Relaxed structures from a DFT study of Si on Al's site next to Y on Al's site in AlN (P63mc)

They can include metastable forms and reference structures, such as a clean host or a free molecule. Learned potentials proposed many of the starting structures, and made any amorphous part.

A periodic cell (Al148N150SiY, charge +1), relaxed in DD-r2SCAN (23.6% exact exchange):
300
Lattice="15.468 0 0 -7.734 13.3956 0 0 0 14.8518" pbc="T T T"
Al 6.188 1.789 0.04
Al 1.54 4.467 -0.001
Al 10.831 4.468 0.001
Al -3.094 7.143 -0.001
Al -1.548 9.816 0.002
Al -6.19 12.501 -0.001
Al 3.097 12.499 0.001
N -0.008 1.788 1.884
N 3.067 1.797 1.864
N 9.302 1.787 1.88
N 12.38 1.787 1.884
N -1.55 4.465 1.89
N 1.539 4.468 1.891
N 4.614 4.487 1.861
N 7.757 4.487 1.862
N 10.828 4.465 1.895
N -3.093 7.145 1.892
N -0.003 7.143 1.889
N 6.186 7.147 1.889
N 3.084 7.152 1.884
N 9.288 7.151 1.883
N -4.639 9.817 1.885
N -1.544 9.824 1.904
N 1.546 9.819 1.894
N 4.639 9.822 1.889
N 7.735 9.824 1.889
N -6.185 12.501 1.893
N -3.088 12.472 1.878
N 0.009 12.471 1.851
N 3.087 12.495 1.903
N 6.186 12.501 1.891
N 6.198 1.784 2.003
Al 7.8 0.838 2.414
Al 4.571 0.859 2.432
Al 6.185 3.663 2.426
Al -1.532 11.61 2.445
Al 1.53 0.894 2.47
Al 10.849 0.892 2.469
Al 13.922 0.892 2.472
Al -0.005 3.572 2.473
Al 3.088 3.577 2.464
Al 9.279 3.575 2.463
Al 12.375 3.571 2.472
Al -1.549 6.248 2.471
Al 1.544 6.252 2.472
Al 4.631 6.269 2.469
Al 7.742 6.269 2.469
Al 10.827 6.253 2.472
Al -3.097 8.928 2.471
Al 0.001 8.92 2.472
Al 3.096 8.93 2.47
Al 6.189 8.933 2.473
Al 9.281 8.931 2.471
Al -4.646 11.594 2.47
Al 1.545 11.595 2.452
Al 4.645 11.604 2.472
Al 7.733 11.607 2.473
N 7.973 0.646 4.307
N 4.414 0.768 4.282
N 6.181 3.859 4.273
N 1.49 0.886 4.36
N 10.881 0.881 4.36
N 13.918 0.888 4.362
N 9.252 3.543 4.366
N -0.006 3.573 4.366
N 3.099 3.571 4.365
N 12.369 3.57 4.366
N -1.55 6.25 4.363
N 1.542 6.254 4.366
N 4.612 6.316 4.36
N 7.759 6.31 4.36
N 10.828 6.25 4.366
N -3.081 8.944 4.367
N -0.001 8.923 4.366
N 3.084 8.949 4.364
N 6.186 8.943 4.363
N 9.285 8.936 4.363
N -4.649 11.566 4.363
N 1.491 11.595 4.397
N 4.63 11.604 4.364
N 7.729 11.606 4.364
N -1.439 11.67 4.395
Al 3.014 1.774 4.947
Y 6.193 1.804 4.859
Al -1.552 4.467 4.95
Al 1.541 4.466 4.949
Al 7.748 4.549 4.947
Al 10.822 4.461 4.947
Al 4.611 4.551 4.945
Al -3.091 7.143 4.949
Al 6.186 7.162 4.945
Al 7.735 9.824 4.949
Si 0.063 12.449 4.947
Al -6.194 12.497 4.944
Al 6.186 12.501 4.947
Al -0.023 1.788 4.954
Al 9.366 1.754 4.953
Al 12.398 1.789 4.954
Al -0.007 7.132 4.951
Al 3.075 7.167 4.954
Al 9.294 7.166 4.955
Al -4.646 9.806 4.958
Al -1.531 9.809 4.956
Al 1.541 9.786 4.965
Al 4.642 9.822 4.952
Al -3.141 12.469 4.955
Al 3.11 12.505 4.953
N 0.011 12.498 6.727
N -0.005 1.787 6.845
N 3.091 1.783 6.842
N 9.279 1.775 6.837
N 12.375 1.785 6.844
N -1.55 4.465 6.84
N 1.546 4.464 6.84
N 4.64 4.47 6.841
N 7.729 4.468 6.841
N 10.821 4.461 6.838
N -3.093 7.145 6.839
N -0.003 7.143 6.84
N 3.087 7.149 6.844
N 6.186 7.146 6.84
N 9.284 7.147 6.845
N -4.638 9.821 6.846
N -1.543 9.827 6.837
N 1.543 9.818 6.845
N 4.638 9.823 6.841
N 7.735 9.823 6.841
N -6.184 12.502 6.838
N -3.089 12.503 6.839
N 3.091 12.501 6.837
N 6.185 12.502 6.839
N 6.187 1.785 7.049
Al 1.539 0.892 7.431
Al 10.837 0.892 7.436
Al 13.921 0.891 7.431
Al -0.003 3.573 7.427
Al 3.093 3.572 7.429
Al 9.275 3.573 7.429
Al 12.373 3.573 7.427
Al -1.549 6.248 7.427
Al 1.544 6.249 7.428
Al 10.827 6.25 7.426
Al 4.638 6.259 7.431
Al 7.735 6.259 7.431
Al -3.096 8.926 7.429
Al -0.002 8.92 7.434
Al 3.098 8.927 7.434
Al 6.189 8.931 7.426
Al 9.28 8.931 7.432
Al -4.646 11.604 7.432
Al -1.556 11.603 7.419
Al 1.566 11.594 7.424
Al 4.646 11.606 7.427
Al 7.734 11.609 7.424
Al 4.615 0.886 7.488
Al 7.753 0.895 7.478
Al 6.184 3.602 7.489
N 1.544 0.893 9.321
N 7.754 0.868 9.345
N 10.829 0.892 9.32
N 13.919 0.891 9.318
N -0.002 3.572 9.316
N 3.095 3.57 9.323
N 9.276 3.566 9.321
N 12.372 3.571 9.316
N 10.828 6.25 9.315
N -1.548 6.251 9.316
N 1.545 6.252 9.317
N 4.637 6.254 9.32
N 7.735 6.253 9.321
N -3.091 8.932 9.315
N -0.001 8.929 9.317
N 3.092 8.933 9.319
N 6.187 8.932 9.315
N 9.281 8.932 9.319
N -4.637 11.607 9.319
N -1.535 11.618 9.304
N 1.538 11.611 9.304
N 4.638 11.609 9.315
N 7.734 11.61 9.314
N 4.62 0.881 9.361
N 6.187 3.593 9.363
Al -0.003 1.787 9.902
Al 3.082 1.787 9.924
Al 6.186 1.785 9.891
Al 9.29 1.785 9.921
Al 12.377 1.787 9.904
Al -1.548 4.465 9.901
Al 1.544 4.465 9.901
Al 4.633 4.473 9.923
Al 7.738 4.473 9.924
Al 10.828 4.465 9.901
Al -3.094 7.143 9.902
Al -0.002 7.141 9.904
Al 3.09 7.145 9.903
Al 6.187 7.147 9.902
Al 9.283 7.146 9.902
Al -4.641 9.821 9.903
Al -1.546 9.822 9.9
Al 1.545 9.82 9.902
Al 4.642 9.823 9.903
Al 7.733 9.824 9.901
Al -6.189 12.502 9.903
Al -3.096 12.496 9.92
Al 0.005 12.493 9.936
Al 3.095 12.502 9.902
Al 6.188 12.501 9.902
N -0.002 1.786 11.791
N 3.092 1.785 11.811
N 6.19 1.784 11.795
N 9.282 1.784 11.808
N 12.373 1.785 11.793
N -1.549 4.465 11.791
N 1.543 4.466 11.789
N 4.638 4.467 11.81
N 7.736 4.467 11.811
N 10.829 4.465 11.79
N -3.094 7.144 11.792
N -0.002 7.145 11.793
N 3.09 7.146 11.791
N 6.187 7.147 11.79
N 9.283 7.145 11.791
N -4.639 9.822 11.792
N -1.546 9.823 11.788
N 1.545 9.824 11.789
N 4.64 9.824 11.792
N 7.734 9.824 11.791
N -6.188 12.501 11.791
N -3.091 12.498 11.807
N 0.001 12.498 11.816
N 3.093 12.5 11.789
N 6.186 12.501 11.792
Al 1.541 0.89 12.377
Al 4.645 0.895 12.386
Al 7.73 0.898 12.389
Al 10.832 0.889 12.379
Al 13.921 0.892 12.375
Al -0.002 3.572 12.375
Al 3.086 3.576 12.378
Al 6.186 3.568 12.384
Al 9.287 3.575 12.38
Al 12.374 3.573 12.376
Al -1.548 6.25 12.376
Al 1.545 6.251 12.375
Al 4.64 6.258 12.376
Al 7.734 6.259 12.376
Al 10.828 6.251 12.375
Al -3.094 8.928 12.376
Al -0.001 8.929 12.376
Al 3.094 8.93 12.374
Al 6.188 8.932 12.376
Al 9.28 8.931 12.374
Al -4.645 11.606 12.378
Al -1.549 11.6 12.383
Al 1.555 11.603 12.381
Al 4.642 11.608 12.377
Al 7.733 11.608 12.377
N 1.54 0.889 14.264
N 4.647 0.895 14.294
N 7.73 0.896 14.293
N 10.832 0.886 14.269
N 13.921 0.891 14.264
N -0.003 3.572 14.265
N 3.084 3.576 14.261
N 6.186 3.566 14.29
N 9.288 3.573 14.265
N 12.374 3.572 14.267
N -1.548 6.251 14.267
N 1.545 6.252 14.266
N 4.639 6.261 14.262
N 7.734 6.26 14.262
N 10.828 6.251 14.267
N -3.092 8.929 14.268
N -0.001 8.93 14.27
N 3.093 8.932 14.265
N 6.187 8.933 14.266
N 9.281 8.932 14.263
N -4.644 11.607 14.266
N -1.548 11.599 14.266
N 1.555 11.603 14.267
N 4.64 11.609 14.27
N 7.733 11.609 14.268
Al -0.004 1.787 14.847
Al 3.079 1.793 14.835
Al 9.294 1.791 14.84
Al 12.379 1.787 14.846
Al -1.548 4.464 14.85
Al 4.626 4.476 14.833
Al 7.745 4.476 14.833
Al -0.002 7.141 14.849
Al 3.09 7.146 14.847
Al 6.187 7.148 14.849
Al 9.283 7.148 14.847
Al -4.642 9.82 14.847
Al 1.548 9.817 14.849
Al 4.641 9.822 14.848
Al 7.735 9.823 14.849
Al -3.096 12.489 14.839
Al 0.003 12.488 14.821
Al 6.188 12.502 14.85

A periodic cell (Al148N150SiY, net moment 1 μB), relaxed in DD-r2SCAN (23.6% exact exchange):
300
Lattice="15.468 0 0 -7.734 13.3956 0 0 0 14.8518" pbc="T T T"
Al 6.191 1.783 0.001
Al 9.281 1.786 0.002
Al 12.373 1.789 0.004
Al 1.55 4.465 0.031
Al 10.826 4.465 -0.001
Al 6.191 7.147 -0.001
Al -1.547 9.822 0.006
Al 1.541 9.822 0.009
Al -6.188 12.499 0
Al -3.092 12.498 0
Al -0.001 12.501 0.003
Al 3.093 12.503 0.004
N -0.002 1.753 1.849
N -0.027 7.158 1.83
N 3.1 1.756 1.862
N 6.191 1.782 1.892
N 9.282 1.786 1.892
N 12.376 1.794 1.897
N -1.57 4.488 1.858
N 4.67 4.473 1.861
N 7.745 4.467 1.886
N 10.826 4.469 1.888
N 6.192 7.147 1.891
N 9.277 7.147 1.889
N -3.111 7.155 1.877
N 3.125 7.167 1.85
N -4.646 9.825 1.888
N -1.545 9.814 1.902
N 1.532 9.81 1.911
N 4.644 9.83 1.884
N 7.732 9.824 1.889
N -6.188 12.496 1.89
N -3.089 12.488 1.889
N -0.001 12.498 1.894
N 3.089 12.5 1.896
N 6.184 12.497 1.884
N 1.552 4.476 1.977
Al -0.062 3.53 2.417
Al 3.161 3.533 2.443
Al -1.557 6.273 2.429
Al 1.547 6.341 2.387
Al 1.547 0.89 2.465
Al 4.649 0.877 2.475
Al 7.738 0.889 2.478
Al 10.829 0.895 2.479
Al 13.917 0.884 2.473
Al 6.204 3.57 2.474
Al 9.286 3.573 2.476
Al 12.374 3.585 2.49
Al 4.644 6.25 2.459
Al 7.735 6.25 2.473
Al 10.822 6.253 2.471
Al -3.104 8.935 2.474
Al -0.013 8.903 2.496
Al 3.103 8.943 2.473
Al 6.186 8.933 2.473
Al 9.277 8.932 2.472
Al -4.642 11.608 2.475
Al -1.544 11.6 2.479
Al 1.542 11.604 2.481
Al 4.641 11.611 2.475
Al 7.731 11.609 2.474
N -0.227 3.407 4.245
N 1.523 6.628 4.229
N 3.331 3.434 4.282
N -1.536 6.351 4.333
N 4.681 0.835 4.364
N 13.888 0.844 4.362
N 1.551 0.893 4.364
N 7.746 0.882 4.368
N 10.827 0.893 4.369
N 6.252 3.565 4.363
N 9.295 3.573 4.367
N 12.364 3.608 4.38
N 4.621 6.245 4.361
N 7.733 6.253 4.367
N 10.826 6.261 4.365
N -0.041 8.821 4.427
N -3.116 8.947 4.366
N 6.186 8.931 4.367
N 9.275 8.932 4.364
N 3.124 8.995 4.362
N -4.643 11.608 4.367
N -1.532 11.577 4.37
N 1.535 11.589 4.371
N 4.638 11.613 4.365
N 7.732 11.606 4.368
Al -0.046 1.727 4.94
Al 3.148 1.734 4.944
Al 6.201 1.776 4.946
Al 12.378 1.803 4.944
Al 4.71 4.437 4.945
Y 1.501 4.519 4.872
Al 6.183 7.143 4.947
Al 9.276 7.15 4.95
Al -3.116 7.176 4.946
Al 3.123 7.238 4.936
Al -6.188 12.502 4.95
Al 3.089 12.499 4.947
Al 9.285 1.787 4.951
Al -1.519 4.507 4.971
Al 7.762 4.467 4.955
Al 10.827 4.474 4.957
Si -0.003 7.042 4.987
Al -4.656 9.83 4.953
Al -1.564 9.801 4.966
Al 1.537 9.798 4.953
Al 4.657 9.848 4.957
Al 7.732 9.822 4.95
Al -3.08 12.47 4.954
Al 0 12.494 4.954
Al 6.177 12.486 4.956
N -0.005 1.79 6.84
N 3.101 1.78 6.844
N 6.189 1.784 6.842
N 9.281 1.788 6.843
N 12.373 1.789 6.842
N 4.646 4.46 6.843
N 7.738 4.468 6.846
N 10.82 4.472 6.849
N -3.095 7.149 6.837
N 3.078 7.144 6.83
N 6.178 7.143 6.839
N 9.277 7.148 6.841
N -0.01 7.183 6.792
N -4.648 9.825 6.844
N 1.544 9.825 6.843
N 4.64 9.825 6.848
N 7.73 9.823 6.842
N -6.19 12.505 6.843
N -3.094 12.496 6.845
N -0.002 12.502 6.845
N 3.092 12.502 6.84
N 6.184 12.5 6.847
N -1.561 4.468 6.872
N -1.56 9.831 6.851
N 1.559 4.455 7.086
Al 1.546 0.899 7.426
Al 4.645 0.887 7.429
Al 7.736 0.893 7.426
Al 10.828 0.894 7.422
Al 13.917 0.893 7.428
Al 6.195 3.57 7.429
Al 9.28 3.573 7.43
Al 12.363 3.572 7.432
Al 4.632 6.246 7.423
Al -1.555 6.251 7.43
Al 7.73 6.252 7.425
Al 10.823 6.254 7.426
Al -3.103 8.935 7.431
Al 3.092 8.935 7.43
Al 6.185 8.93 7.426
Al 9.275 8.932 7.428
Al -0.009 8.963 7.428
Al -4.645 11.612 7.428
Al -1.55 11.615 7.432
Al 1.547 11.614 7.424
Al 4.637 11.612 7.431
Al 7.732 11.61 7.427
Al -0.021 3.567 7.487
Al 3.121 3.553 7.486
Al 1.538 6.263 7.477
N 1.546 0.896 9.323
N 4.643 0.888 9.321
N 7.735 0.892 9.317
N 10.826 0.892 9.315
N 13.918 0.891 9.32
N 6.192 3.572 9.321
N 9.279 3.572 9.319
N 12.365 3.573 9.325
N -1.542 6.261 9.318
N 4.633 6.251 9.319
N 7.732 6.253 9.315
N 10.826 6.255 9.316
N -3.099 8.934 9.318
N -0.005 8.935 9.316
N 3.093 8.934 9.318
N 6.185 8.931 9.316
N 9.277 8.932 9.317
N -4.642 11.61 9.318
N -1.547 11.611 9.32
N 1.546 11.611 9.315
N 4.637 11.611 9.32
N 7.732 11.609 9.317
N -0.025 3.559 9.366
N 3.121 3.557 9.367
N 1.536 6.285 9.352
Al -0.006 1.778 9.921
Al 3.099 1.776 9.921
Al 6.189 1.785 9.902
Al 9.281 1.786 9.902
Al 12.371 1.786 9.902
Al -1.559 4.467 9.914
Al 1.547 4.465 9.874
Al 4.651 4.465 9.92
Al 7.736 4.466 9.901
Al 10.822 4.467 9.902
Al -3.099 7.149 9.9
Al 6.185 7.145 9.898
Al 9.277 7.147 9.9
Al -0.008 7.159 9.928
Al 3.095 7.154 9.918
Al -4.646 9.826 9.903
Al -1.553 9.828 9.902
Al 1.546 9.828 9.9
Al 4.641 9.826 9.901
Al 7.731 9.824 9.901
Al -6.19 12.503 9.899
Al -3.094 12.501 9.904
Al 0 12.504 9.904
Al 3.091 12.505 9.903
Al 6.185 12.502 9.901
N -0.002 1.782 11.809
N 3.096 1.78 11.808
N 6.19 1.784 11.792
N 9.281 1.786 11.793
N 12.37 1.785 11.79
N -1.553 4.469 11.803
N 1.547 4.468 11.785
N 4.646 4.467 11.807
N 7.736 4.467 11.791
N 10.824 4.468 11.79
N -3.1 7.149 11.788
N 3.095 7.149 11.805
N 6.189 7.147 11.787
N 9.278 7.146 11.789
N -0.004 7.15 11.811
N -4.644 9.824 11.792
N -1.55 9.826 11.789
N 1.545 9.827 11.788
N 4.64 9.825 11.791
N 7.732 9.824 11.791
N -6.189 12.499 11.788
N -3.094 12.5 11.793
N 0 12.502 11.795
N 3.091 12.503 11.794
N 6.185 12.501 11.79
Al 1.547 0.886 12.376
Al 4.646 0.889 12.379
Al 7.735 0.892 12.379
Al 10.826 0.893 12.38
Al 13.914 0.89 12.376
Al 0.004 3.577 12.375
Al 3.09 3.574 12.376
Al 6.193 3.569 12.377
Al 9.28 3.572 12.376
Al 12.367 3.57 12.374
Al 1.548 6.245 12.378
Al -1.558 6.255 12.373
Al 4.647 6.254 12.374
Al 7.733 6.252 12.374
Al 10.822 6.252 12.373
Al -3.097 8.934 12.375
Al -0.002 8.942 12.375
Al 3.092 8.939 12.376
Al 6.186 8.931 12.374
Al 9.278 8.931 12.375
Al -4.642 11.61 12.376
Al -1.547 11.609 12.379
Al 1.546 11.611 12.381
Al 4.639 11.611 12.375
Al 7.732 11.609 12.375
N 1.549 0.883 14.257
N 4.649 0.887 14.264
N 7.737 0.89 14.269
N 10.827 0.892 14.271
N 13.911 0.89 14.261
N 0.005 3.577 14.28
N 3.09 3.574 14.28
N 6.196 3.566 14.263
N 9.282 3.57 14.265
N 12.367 3.569 14.26
N 1.549 6.247 14.279
N -1.561 6.258 14.253
N 4.65 6.255 14.256
N 7.734 6.252 14.265
N 10.821 6.251 14.262
N -3.095 8.936 14.265
N -0.002 8.942 14.258
N 3.09 8.942 14.263
N 6.186 8.931 14.265
N 9.279 8.931 14.266
N -4.641 11.609 14.266
N -1.545 11.606 14.27
N 1.546 11.607 14.274
N 4.638 11.611 14.265
N 7.732 11.609 14.264
Al -0.001 1.771 14.827
Al 3.096 1.773 14.835
Al -1.56 4.472 14.83
Al 4.653 4.468 14.834
Al 7.738 4.465 14.85
Al -3.105 7.15 14.841
Al -0.013 7.154 14.812
Al 3.109 7.154 14.825
Al -4.644 9.825 14.85
Al 4.641 9.828 14.848
Al 6.185 12.502 14.849
Al 9.278 7.145 14.85
Al 7.732 9.825 14.85

A periodic cell (Al148N150SiY, charge -1), relaxed in DD-r2SCAN (23.6% exact exchange):
300
Lattice="15.468 0 0 -7.734 13.3956 0 0 0 14.8518" pbc="T T T"
Al 6.193 1.783 0.004
Al 9.283 1.786 0.006
Al 12.375 1.793 0.009
Al 1.55 4.465 0.028
Al 7.74 4.465 0.001
Al 10.831 4.467 0.005
Al 6.189 7.146 0.001
Al 9.278 7.146 0
Al -4.642 9.826 -0.001
Al -1.544 9.82 0.008
Al 1.539 9.82 0.012
Al 7.731 9.825 0
Al -6.188 12.499 0.001
Al -3.09 12.496 0.001
Al 0.001 12.499 0.006
Al 3.092 12.502 0.007
Al 6.184 12.502 -0.001
N 0 1.746 1.839
N -1.564 4.494 1.848
N -0.025 7.159 1.823
N 3.127 7.164 1.843
N 3.103 1.752 1.857
N 6.195 1.783 1.893
N 9.286 1.788 1.895
N 12.38 1.8 1.902
N 4.677 4.475 1.856
N 7.749 4.468 1.888
N 10.834 4.472 1.893
N 6.192 7.148 1.891
N 9.274 7.149 1.889
N -3.126 7.164 1.855
N -4.649 9.828 1.886
N -1.546 9.814 1.895
N 1.536 9.811 1.903
N 4.643 9.829 1.884
N 7.73 9.825 1.889
N -6.188 12.495 1.89
N -3.087 12.488 1.888
N 0.002 12.498 1.894
N 3.092 12.503 1.897
N 6.184 12.496 1.885
N 1.557 4.468 1.962
Al -0.059 3.528 2.412
Al 3.165 3.533 2.439
Al -1.568 6.289 2.421
Al 1.544 6.338 2.397
Al 1.548 0.891 2.464
Al 4.652 0.876 2.476
Al 7.743 0.888 2.481
Al 10.835 0.898 2.485
Al 13.92 0.886 2.477
Al 6.207 3.571 2.477
Al 9.295 3.576 2.482
Al 12.391 3.596 2.511
Al 4.641 6.25 2.461
Al 7.735 6.252 2.476
Al 10.823 6.259 2.473
Al -3.101 8.937 2.477
Al -0.011 8.897 2.539
Al 3.097 8.938 2.478
Al 6.184 8.933 2.475
Al 9.277 8.934 2.474
Al -4.64 11.609 2.476
Al -1.541 11.594 2.484
Al 1.545 11.598 2.487
Al 4.639 11.61 2.478
Al 7.731 11.61 2.476
N -0.223 3.367 4.224
N 1.546 6.61 4.218
N 3.365 3.418 4.265
N -1.624 6.39 4.284
N 4.688 0.831 4.364
N 13.887 0.834 4.365
N 1.558 0.888 4.364
N 7.753 0.884 4.37
N 10.837 0.9 4.373
N 6.265 3.566 4.365
N 9.307 3.578 4.371
N 12.392 3.621 4.396
N 4.628 6.246 4.362
N 7.73 6.255 4.369
N 10.809 6.269 4.367
N -0.03 8.879 4.412
N 6.186 8.932 4.369
N 9.271 8.936 4.366
N -3.129 8.968 4.366
N 3.127 8.995 4.364
N -4.646 11.614 4.368
N -1.537 11.589 4.371
N 1.546 11.6 4.374
N 4.639 11.611 4.367
N 7.732 11.606 4.37
Al -0.047 1.715 4.938
Al 3.158 1.731 4.939
Al 6.206 1.776 4.944
Al 12.39 1.82 4.947
Al 4.716 4.438 4.941
Y 1.499 4.479 4.884
Al 6.18 7.144 4.947
Al -3.133 7.197 4.944
Al 3.11 7.231 4.932
Al 1.513 9.785 4.943
Al 0.003 12.49 4.95
Al 3.092 12.502 4.948
Al 9.293 1.79 4.951
Al 7.772 4.469 4.955
Al 10.85 4.481 4.958
Al -1.427 4.57 4.994
Al 9.27 7.153 4.951
Al -4.658 9.838 4.955
Al -1.539 9.79 4.953
Al 4.65 9.845 4.958
Al 7.73 9.823 4.952
Al -6.187 12.502 4.951
Al -3.077 12.467 4.954
Al 6.175 12.482 4.958
Si -0.022 6.711 5.07
N -0.005 1.787 6.842
N 3.104 1.777 6.843
N 6.191 1.784 6.842
N 9.281 1.788 6.845
N 12.371 1.785 6.847
N 4.649 4.458 6.843
N 7.739 4.469 6.847
N 3.073 7.139 6.833
N 6.176 7.143 6.842
N -3.102 7.151 6.843
N -0.024 7.182 6.845
N 9.272 7.15 6.844
N -4.654 9.828 6.847
N 1.548 9.829 6.846
N 7.727 9.824 6.844
N -6.192 12.505 6.845
N -3.097 12.497 6.847
N -0.002 12.503 6.844
N 3.094 12.503 6.842
N -1.579 4.456 6.914
N 10.816 4.473 6.854
N -1.568 9.836 6.851
N 4.64 9.824 6.85
N 6.184 12.498 6.851
N 1.567 4.438 7.113
Al 1.546 0.901 7.425
Al 4.647 0.885 7.427
Al 7.737 0.892 7.424
Al 10.828 0.892 7.422
Al 13.916 0.894 7.428
Al 6.196 3.57 7.427
Al 9.28 3.573 7.429
Al 12.355 3.568 7.437
Al -1.562 6.245 7.449
Al 4.625 6.245 7.42
Al 7.727 6.253 7.425
Al 10.821 6.255 7.427
Al -3.102 8.937 7.427
Al 3.085 8.931 7.424
Al 6.182 8.929 7.426
Al 9.273 8.933 7.428
Al -0.012 8.961 7.406
Al -4.645 11.613 7.428
Al -1.55 11.612 7.426
Al 1.548 11.611 7.419
Al 4.635 11.61 7.431
Al 7.731 11.61 7.428
Al 3.127 3.548 7.493
Al -0.027 3.57 7.492
Al 1.524 6.253 7.477
N 1.547 0.896 9.324
N 4.645 0.887 9.321
N 7.735 0.892 9.317
N 10.824 0.89 9.317
N 13.917 0.889 9.323
N 6.194 3.571 9.321
N 9.276 3.571 9.321
N 12.355 3.567 9.335
N 4.633 6.249 9.319
N -1.553 6.26 9.337
N 7.729 6.252 9.316
N 10.82 6.254 9.319
N -3.102 8.935 9.319
N -0.006 8.94 9.312
N 3.093 8.932 9.317
N 6.185 8.93 9.317
N 9.275 8.932 9.319
N -4.643 11.612 9.319
N -1.547 11.614 9.318
N 1.546 11.613 9.314
N 4.636 11.61 9.321
N 7.731 11.609 9.318
N -0.027 3.555 9.375
N 3.128 3.551 9.374
N 1.537 6.282 9.358
Al -0.007 1.776 9.922
Al 3.101 1.773 9.923
Al 6.19 1.784 9.901
Al 9.281 1.785 9.902
Al 12.368 1.783 9.904
Al -1.565 4.464 9.912
Al 1.548 4.462 9.867
Al 4.654 4.464 9.921
Al 7.736 4.466 9.902
Al 10.819 4.466 9.904
Al 6.183 7.145 9.897
Al 9.275 7.147 9.9
Al -3.104 7.151 9.903
Al -0.01 7.162 9.918
Al 3.092 7.152 9.914
Al -4.647 9.826 9.901
Al -1.551 9.828 9.894
Al 1.543 9.827 9.892
Al 4.638 9.824 9.899
Al 7.73 9.824 9.902
Al -6.19 12.502 9.899
Al -3.093 12.499 9.902
Al 0 12.502 9.9
Al 3.089 12.503 9.902
Al 6.183 12.5 9.901
N -0.003 1.778 11.809
N 3.097 1.777 11.809
N 6.191 1.784 11.791
N 9.281 1.785 11.794
N 12.369 1.783 11.792
N -1.555 4.467 11.802
N 1.549 4.465 11.781
N 4.649 4.466 11.807
N 7.736 4.466 11.792
N 10.821 4.468 11.792
N 3.096 7.148 11.802
N 6.189 7.147 11.786
N 9.275 7.147 11.789
N -3.105 7.151 11.789
N -0.005 7.151 11.804
N -4.646 9.826 11.79
N -1.551 9.827 11.783
N 1.546 9.828 11.782
N 4.64 9.825 11.789
N 7.73 9.824 11.791
N -6.189 12.498 11.787
N -3.094 12.499 11.792
N 0 12.502 11.793
N 3.091 12.503 11.794
N 6.184 12.5 11.791
Al 1.547 0.884 12.375
Al 4.647 0.888 12.379
Al 7.736 0.891 12.38
Al 10.826 0.892 12.383
Al 13.913 0.889 12.377
Al 0.004 3.577 12.37
Al 3.09 3.574 12.374
Al 6.195 3.568 12.378
Al 9.281 3.572 12.379
Al 12.367 3.57 12.373
Al 1.546 6.245 12.37
Al -1.557 6.256 12.366
Al 4.646 6.255 12.373
Al 7.732 6.252 12.375
Al 10.82 6.252 12.373
Al -3.096 8.937 12.371
Al -0.002 8.941 12.369
Al 3.089 8.938 12.373
Al 6.185 8.931 12.374
Al 9.277 8.932 12.376
Al -4.642 11.61 12.376
Al -1.546 11.608 12.377
Al 1.546 11.608 12.38
Al 4.637 11.61 12.376
Al 7.731 11.609 12.375
N -1.562 6.26 14.244
N -0.001 8.943 14.248
N 1.55 0.882 14.253
N 4.652 0.886 14.263
N 7.739 0.89 14.27
N 10.829 0.893 14.274
N 13.91 0.889 14.259
N 0.006 3.575 14.272
N 3.094 3.572 14.275
N 6.199 3.566 14.262
N 9.284 3.571 14.268
N 12.368 3.57 14.257
N 1.549 6.246 14.269
N 4.651 6.254 14.252
N 7.733 6.252 14.265
N 10.817 6.25 14.258
N -3.096 8.941 14.257
N 3.09 8.941 14.257
N 6.185 8.931 14.264
N 9.278 8.932 14.265
N -4.641 11.61 14.264
N -1.544 11.606 14.267
N 1.547 11.607 14.271
N 4.637 11.611 14.265
N 7.732 11.609 14.264
Al -0.001 1.771 14.823
Al 3.098 1.772 14.833
Al -1.558 4.475 14.827
Al 4.655 4.469 14.832
Al -3.108 7.154 14.832
Al -0.012 7.156 14.814
Al 3.106 7.153 14.823
Al 4.638 9.826 14.85
